DFT results

[WC] AgGaSc₂ in #225 (remark: doubtful: the average over energy may be far from the value at the Fermi level itself, and can even change the other way): density of states within about 0.2 eV of the Fermi level = 0.834 states/eV per atom
[DFT-HSE06] NbRu₂Ta₂W in #65, uniaxial [001] strain of +3%: density of states within about 0.2 eV of the Fermi level = 0.455 states/eV per atom, energy relative to the unstrained cell = 15.07 meV/atom, uniaxial stress, positive in tension = 9.390 GPa
[DFT (LDA)] HfMoTi₂ in #71: density of states within about 0.2 eV of the Fermi level = 1.167 states/eV per atom, mean Fermi velocity = 2.937 10⁵ m/s
[HSEsol] AlNbTi in #194: density of states within about 0.2 eV of the Fermi level = 0.283 states/eV per atom
[DFT (LDA)] TaZr2Mn in Immm, on the lattice of TaNb2Mn: density of states within about 0.2 eV of the Fermi level = 0.949 states/eV per atom, mean Fermi velocity = 3.733 10⁵ m/s
[HSEsol] TiV5Sb2 in P-4m2: density of states within about 0.2 eV of the Fermi level = 0.504 states/eV per atom
[vdW-DF-cx] AgInSn₈ in #21, using the AgAuSn₈ cell parameters: density of states within about 0.2 eV of the Fermi level = 0.484 states/eV per atom
[SOGGA] AgAlTa in #107: density of states within about 0.2 eV of the Fermi level = 0.484 states/eV per atom, mean Fermi velocity = 4.030 10⁵ m/s, Drude plasma energy (mean over directions) = 4.139 eV, Drude plasma energy (in the basal plane) = 4.361 eV, Drude plasma energy (along c) = 3.655 eV, resistivity times mean free path, ρλ (mean over directions) = 14.93 10⁻¹⁶ Ω m²
[PBEsol+SOC] LaOY₂Zr in #123: density of states within about 0.2 eV of the Fermi level = 1.065 states/eV per atom
[optB88-vdW] PPt₄Si in #166, using the Rh₄SiP cell parameters: density of states within about 0.2 eV of the Fermi level = 0.759 states/eV per atom
[DFT-HSE06] Mn₃Ta₂Ti in #123: density of states within about 0.2 eV of the Fermi level = 0.268 states/eV per atom, largest spin moment on one atom = 0.001 μB
[DFT-r2SCAN] TaRuO4 in Cmmm: density of states within about 0.2 eV of the Fermi level = 0.307 states/eV per atom, spin polarisation near the Fermi level = -77.70 %, largest spin moment on one atom = 0.746 μB